{"compound": "Mg3AlSc2Cd2", "space_group": "Immm, orthorhombic", "method": "LDA", "average DOS within approximately ±0.4 eV of the Fermi level [states/eV per atom]": 0.501}
{"compound": "D022 NbAl3", "space_group": "I4/mmm", "system": "La substituting for Nb, 1 in 9", "method": "HSE06", "average DOS within approximately ±0.4 eV of the Fermi level [states/eV per atom]": 0.171}